Calculated properties

1. one Ca interstitial in carbon-doped oxide (SiCOH) with a methyl-to-Si ratio of 1/3, for q = 0, averaged over cells with only the lowest-energy site of each counted: DFT (r2SCAN) (remark: the glass is a bond-switching model) Bader effective charge of Ca, positive for electron loss 1.61 e, total spin moment M_tot 0 μB
2. aqueous conversion of [Cd(C3H4N2)(OH)(H2O)4]⁺ (octahedral, singlet, ligand bound by 1 ring N, protonated at ring N) to [Cd(C3H4N2)(OH)(H2O)2]⁺ (tetrahedral, singlet, ligand bound by 1 ring N, protonated at ring N), balanced by liquid water; ligand, in any protonation state: imidazole: r2SCAN-D4/SMD//B3LYP-D4 with no outer waters (remark: not checked against measurements) standard ΔG at 25 °C 6.6 kJ mol⁻¹
3. amorphous Si3N4 with surface densities of 4.3 NH2 and 4.3 NH per nm², reaction [CH3O3S]* + Hf(NMe2)4 → NMe2* + [CH3O3S]Hf(NMe2)3 (Hf(NMe2)4 = tetrakis(dimethylamido)hafnium) at a full inhibitor layer of methanesulfonic acid (bound by MeSO3H + NH2* → CH3SO3* + NH3; 3.4 per nm²), 1.16 nm² periodic slab model: ωB97M-V//r2SCAN+rVV10 (remark: not checked against measurements; a higher saddle may lie on the way; an unconfirmed saddle; its edge-sharing tetrahedra may be unusually reactive; one patch of a glass that a learned potential made; the slab has a lower form) TS energy relative to separated reactants 2.72 eV, energy barrier with respect to the adsorbed state 3.67 eV
4. C (carbon) (Fd-3m), monovacancy next to substitutional Si, global-minimum configuration found for each charge state: hybrid DFT (HSE06) acceptor level (0/-1) above Ev 1.43 eV, d(ET − EV)/dp, 0/-1 level -1 meV/GPa, shift per unit pressure of the (0/-1) trap depth measured from the conduction band edge, EC − ET 6 meV/GPa
5. diamond cubic silicon, H in an interstitial position next to substitutional Ag, total spin moment of 1 μB in the +1 charge state and 2 μB in the 0 charge state: DFT (r2SCAN) (remark: the spin is unsure) ΔQ (+1/0) 1.81 amu^½ Å, largest single-atom relaxation between charge states +1 and 0 0.12 Å
6. CH3N(CH3)CH2C(CH3)O on Cu(111): rev-vdW-DF2 (remark: this method missed its lab check on binding energies) ΔG_ads (harmonic approximation, 200 °C, 10 Pa) 0.53 eV, ΔG_ads (harmonic approximation, 300 °C, 10 Pa) 0.80 eV, ΔG_ads (harmonic approximation, 400 °C, 10 Pa) 1.08 eV
7. 3L MoSe2 (AbA-BcB-CaC), site order bottom to top, uppercase = anion, E_ext = D/ε0 along +z (up), fixed ions, ΔV = V_vac(top) − V_vac(bottom), bare E_ext drop excluded: r2SCAN+rVV10 (remark: not checked against measurements) electrostatic potential step at D/ε0 = 2 V/nm 3246.9 mV
8. Ir in place of one Ti atom 1.8 Å below the Si-terminated C54-TiSi2(111) surface, axes a < b < c: r2SCAN+rVV10 on rescaled rev-vdW-DF2 geometries (remark: the same calculation in rev-vdW-DF2 missed its lab check on pure metals; the clean surface is partly reconstructed) substitutional energy of Ir at the Ti site (μ_Ir and μ_Ti from the pure solids) 0.90 eV, segregation energy relative to the equivalent site 4.7 Å below the surface (negative if this site is favored) -0.12 eV
9. a Ta vacancy in a stack of monoclinic HfO2(001) between TaC(001) electrodes, in the electrode's outer plane at interface 1, at a site bonded to 5 C + 1 O, 7.5×10¹³ per cm²: DFT (PBEsol) (remark: one site in one model; only its sign was checked against measurements) shift of the metal/oxide barrier for electrons (positive toward higher effective work function) 0.13 eV
10. 4H-SiC(0001), with one H on each top Si atom, MoOCl4 adsorbed, 0.98 nm² cell: transition-state theory on optB88-vdW//r2SCAN+rVV10 (remark: not checked against measurements; an electron probably moves on adsorption; on the hexagonally stacked one of this polytype's two terraces) common logarithm of k_des in s⁻¹ for the molecularly adsorbed species leaving intact at 150 °C 11.3, common logarithm of k_des in s⁻¹ for the molecularly adsorbed species leaving intact at 250 °C 12.3, common logarithm of k_des in s⁻¹ for the molecularly adsorbed species leaving intact at 350 °C 12.9
11. an interstitial O2 molecule in amorphous InGaZnO4 (cooled at 3 K/ps), at a site beside a void where it rests at charge 0 as a triplet O2 molecule, with O bonded to no metal, and O bonded to no metal, Fermi level at the conduction band minimum, against O2 gas: hybrid DFT (HSE06) (remark: a learned potential made the glass; not checked against measurements, and a related check on crystals missed; without dispersion; one site in one model) energy of formation for charge state 0 1.32 eV, energy of formation for charge state -1 0.61 eV, energy of formation for charge state -2 0.22 eV
12. initially bare anatase TiO2(101), after replacing 1.7 O per nm² by S, in-plane supercell area: 1.16 nm2: rev-vdW-DF2//r2SCAN+rVV10 modification-induced vacuum level shift, measured against the potential deep inside the slab 0.28 eV
13. amorphous SiO2 with 4.1 OH/nm², reaction [C7H17NO2Si]H* + HfCl4 → [C7H17NO2Si]HfCl3* + HCl at a full inhibitor layer of (3-aminopropyl)triethoxysilane (bound by APTES + H* → SiC7H18NO2* + C2H6O; 1.4 per nm²), 10 Pa gas pressure, 1.45 nm² cell: transition-state theory on HSE06-D3(BJ)//r2SCAN+rVV10 (remark: not checked against measurements; from a constrained structure, not a true saddle; one patch of a glass that a learned potential made; the products lie above the transition state; the slab has a lower form; with estimated vibrations) log10 of the net rate per site in s⁻¹ at 150 °C, ignoring competing reactions -3.6, log10 of the net rate per site in s⁻¹ at 250 °C, ignoring competing reactions -2.8, log10 of the net rate per site in s⁻¹ at 350 °C, ignoring competing reactions -2.4
14. one Zr atom on free-standing graphene with a divacancy whose 4 rim atoms are replaced by N and O in turn, at its deepest site: r2SCAN+rVV10 perpendicular distance from the mid-plane of the sheet 0.34 Å, Bader effective charge of Zr, positive for electron loss 2.23 e, Hirshfeld moment on Zr 0.00 μB, total spin moment M_tot 0 μB, minimum Zr–O separation 1.97 Å, minimum Zr–N separation 2.10 Å
15. gas-phase dissociative electron attachment e⁻ + TeH(OSiMe3) → TeH⁻ + OSiMe3: B2GP-PLYP-D3(BJ)//ωB97X-D3(BJ) (remark: not checked against measurements) 0 K thermochemical threshold energy 0.76 eV
16. hydroxylated (001)-oriented monoclinic HfO2 surface with 7.6 × 10¹⁴ bridging OH/cm², band of the Hf-Cl stretch of Cl bonded to Hf (2 modes per cell) at the reacting site after the step O-H* + HfCl4 → O-HfCl3* + HCl, slab model with a cell area of 1.1 nm²: r2SCAN+rVV10 (remark: such values missed their lab check in r2SCAN+rVV10; the product may have lower forms) lowest harmonic normal-mode frequency within the band 318 cm^-1, harmonic wave number of the uppermost mode in the band 338 cm^-1, harmonic frequency ω seen with the IR field perpendicular to the surface plane 334 cm^-1, harmonic frequency ω as probed by a surface-parallel IR field 328 cm^-1
17. wurtzite ZnS with Cd on 25% of the cation sites, stress-free, one quasi-random Zn36Cd12S48 cell: r2SCAN+rVV10 volume per cation 41.31 Å³, c/a lattice parameter ratio 1.637, ū (cell-averaged internal parameter) 0.3748
18. Sc-doped polar orthorhombic HfO2 (Pca2₁) with Sc on 6.25% of cation sites and charge-compensating vacancies on 1.56% of O sites, (111) layer biaxially strained by -1%, one Hf30Sc2O63 quasirandom cell, no configurational averaging: DFT (LDA) (remark: not checked against measurements) unit-cell dimension a 5.149 Å, b-axis length 4.955 Å, lattice constant c 5.001 Å
19. perovskite modification of SrTiO3, epitaxial (001) film fully strained on LaNiO3, I4cm phase: r2SCAN+rVV10 (remark: not checked against measurements) ⟨Sr–X⟩ bond length 2.693 Å, minimum Sr bond distance d_min 2.546 Å, effective coordination number (ECoN) of Sr 10.9, maximum Sr displacement from the ideal position 0.07 Å, ⟨Ti–X⟩ bond length 1.929 Å, minimum Ti bond distance d_min 1.875 Å
20. bare Mo(110), bis(ethylbenzene)molybdenum adsorbed on a full inhibitor layer of pyridine (bound by pyridine → C5H4N* + ½ H2; 4.6 per nm²), 1.54 nm² cell: transition-state theory on rev-vdW-DF2//r2SCAN+rVV10 (remark: not checked against measurements; a structure isn't fully relaxed; with estimated vibrations) common logarithm of k_des in s⁻¹ for the molecularly adsorbed species leaving intact at 150 °C 11.8
21. Y-doped polar orthorhombic Hf0.5Zr0.5O2 (Pca2₁) with Y on 6.25% of cation sites and charge-compensating vacancies on 1.56% of O sites, (001) layer biaxially strained by +2%, one Hf15Zr15Y2O63 quasirandom cell, no configurational averaging: r2SCAN+rVV10 (remark: not checked against measurements) mean static relative permittivity at constant strain 25.1, through-thickness static dielectric constant at fixed strain 26.4, mean high-frequency relative permittivity 4.81, εa at fixed strain (static, long axis) 21.1, static relative permittivity εr along the b axis at constant strain 27.8, εc at fixed strain (static, polar axis) 26.4
22. amorphous 4:2:3 indium-gallium-zinc oxide, O atom (bonded to 3 In and 1 Zn; to 2 In and 1 Zn without the defect; 2.94 Å from the defect) at an O vacancy holding one H (charge +1; as H on metal; the missing O was bonded to 3 In and 1 Zn; nearest metals In at 1.9 Å, Zn at 2.0 Å, In at 2.5 Å, In at 3.1 Å and Zn at 3.5 Å): DFT (r2SCAN) (remark: such values missed their lab check; a learned potential made the glass) electric quadrupole coupling constant C_Q of the O-17 nucleus -2.29 MHz, ηQ 0.80
23. gaseous CrMe, name: methylchromium: ωB97M-V without VV10//ωB97X-D3(BJ) (remark: not checked against measurements) isotropic static electronic polarizability 10.9 Å³
24. TiSi(210) surface step from TiBr4* + H* to TiBr3* + HBr* (reaction on the Si-terminated slab, bulk cell b < c < a): r2SCAN+rVV10//rev-vdW-DF2 (remark: the same calculation in rev-vdW-DF2 missed its lab check; the barrier may be too low, as DFT didn't follow the whole path) E_act vs. separately adsorbed reactants 1.77 eV